Computed values

At the r2SCAN level, substitutional O on the F site (OF) in calcium fluoride (Fm-3m, No. 225) shows a nearest-neighbour O–F distance, charge state +2 of 1.43 Å, an O displacement from the ideal lattice site, charge state +2 of 0.17 Å, a nearest-neighbour O–F distance, charge state +1 of 2.43 Å, an O displacement from the ideal lattice site, charge state +1 of 0.01 Å, a nearest-neighbour O–Ca distance, charge state 0 of 2.38 Å and an O displacement from the ideal lattice site, charge state 0 of 0.00 Å.